formula	case	method	remark	lattice constant a [Å]	lattice constant b [Å]	lattice constant c [Å]
polar Pca2₁ ZrO2 containing Y on 12.5% of cation sites together with compensating O-site vacancies on 3.12% of O sites	(111) film, +2% epitaxial strain, one Zr28Y4O62 SQS supercell	DFT-r2SCAN	not checked against measurements; the polar phase is strongly distorted; a more distorted form of the stress-free polar phase is lower	5.334	5.160	5.195